Calculated properties

Calculations on Sc4B3C (#63) with DFT-r2SCAN yield a ratio of the second-smallest to the smallest plasma frequency of 10.9.
With DFT-r2SCAN, we obtain for CsRuPt3P2 (#129) a ratio of the second-smallest to the smallest plasma frequency of 12.7.